Formula & Case & Functional & Remark & Result \\
\hline
gallium zinc oxide (amorphous, 1 Ga per 5 Zn) & Zn atom (with a share of the trapped electrons; neighbours O at 1.94, 2.02 and 2.06 Å; nearest metal Zn at 2.38 Å; 2.4 Å from the defect) at interstitial H (charge -1; as a hydroxyl; nearest metals Zn at 2.3 Å, Zn at 2.3 Å, Zn at 2.4 Å, Zn at 2.4 Å and Zn at 2.5 Å) & r2SCAN & such values missed their lab check; a learned potential made the glass; it may ionize in a larger cell; metals trap two of the electrons, and in HSE06 such forms are almost never as stable as charge +1; includes a lasting rearrangement of the glass & ⁶⁷Zn C_Q -15.7 MHz; quadrupolar asymmetry parameter ηQ 0.77 \\
indium zinc oxide (amorphous, 1 In per 3 Zn) & Zn atom (bonded to 4 O at 1.92 to 2.02 Å) (the lower in coupling of 2 such), defect-free, quenched sample 6 & LAK on r2SCAN geometries & such values missed their lab check; a learned potential made the glass & ⁶⁷Zn C_Q 7.3 MHz \\
gallium zinc oxide (amorphous, 1 Ga per 1 Zn) & Zn atom (bonded to 4 O; 3.89 Å from the defect) at an O vacancy holding one H (charge -1; as H on metal; the missing O was bonded to 2 Ga and 1 Zn; nearest metals Ga at 1.2 Å, Ga at 1.8 Å, Zn at 2.1 Å, Ga at 3.4 Å and Ga at 3.7 Å) & HSE06 on r2SCAN geometries & such values missed their lab check; a learned potential made the glass; metals trap two of the electrons & ⁶⁷Zn C_Q 25.8 MHz \\
gallium zinc oxide (amorphous, 2 Ga per 1 Zn) & Zn atom (bonded to 4 O at 1.91 to 2.05 Å), defect-free, quenched sample 4 & r2SCAN with semicore states & such values missed their lab check; a learned potential made the glass; the sign means little, as η is near 1 & ⁶⁷Zn C_Q -16.7 MHz \\
amorphous indium gallium zinc oxide with an atomic ratio of In:Ga:Zn = 1:2:1 & Zn atom (bonded to 4 O; 2.57 Å from the defect) at interstitial H (charge -1; as a hydroxyl; nearest metals Ga at 2.2 Å, Zn at 2.4 Å, Zn at 2.5 Å, Ga at 2.5 Å and Zn at 2.6 Å) & LAK on r2SCAN geometries & such values missed their lab check; a learned potential made the glass; metals trap two of the electrons, and in HSE06 such forms are almost never as stable as charge +1; includes a lasting rearrangement of the glass & ⁶⁷Zn C_Q -28.2 MHz \\
amorphous indium gallium zinc oxide with an atomic ratio of In:Ga:Zn = 2:3:1 & Zn atom (bonded to 5 O; 2.32 Å from the defect) at interstitial H (charge +1; as a hydroxyl; nearest metals Zn at 2.3 Å, Zn at 2.4 Å, Ga at 2.4 Å, Ga at 2.5 Å and In at 3.0 Å) & HSE06 on r2SCAN geometries & such values missed their lab check; a learned potential made the glass & ⁶⁷Zn C_Q 16.2 MHz \\
amorphous indium gallium zinc oxide with an atomic ratio of In:Ga:Zn = 1:3:6 & Zn atom (bonded to 5 O; 2.85 Å from the defect) at interstitial H (charge +1; as a hydroxyl; nearest metals Ga at 2.2 Å, Zn at 2.3 Å, Zn at 2.3 Å, Zn at 2.7 Å and Zn at 2.8 Å) & HSE06 on r2SCAN geometries & such values missed their lab check; a learned potential made the glass; includes a lasting rearrangement of the glass & ⁶⁷Zn C_Q 20.4 MHz \\
indium zinc oxide (amorphous, 1 In per 1 Zn) & Zn atom (bonded to 4 O at 1.96 to 2.05 Å), defect-free, quenched sample 6 & LAK on r2SCAN geometries & such values missed their lab check; a learned potential made the glass & ⁶⁷Zn C_Q 15.2 MHz \\